Simulation summary

Compound, System, Method, Remark, Transition-state Hf–I distance (reacting atoms) [Å], Transition-state Hf–W distance (reacting atoms) [Å], Transition-state I–W distance (reacting atoms) [Å]
clean (110) facet of W, "reaction HfI4 → HfI3* + I* at a full inhibitor layer of butanethiol (bound by BuSH → C4H9S* + ½ H2; 6.1 per nm²), less one molecule per cell,, surface cell area 1.48 nm²", r2SCAN+rVV10, "the inhibitors move aside, over an unknown barrier; the reference layer relaxed to a lower form", 3.91, 2.78, 2.73